Computed values

Ga2Sn2Bi (I4/mmm), neutral Ga interstitial, 25-atom cell | rSCAN | electronic DOS in a window of about ±0.4 eV centered on the Fermi energy: 0.442 states/eV per atom
RuAl3(001) slab (P42/mnm, tetragonal), 9.8 Å slab | DFT (LDA) | calculated band gap: 0.00 eV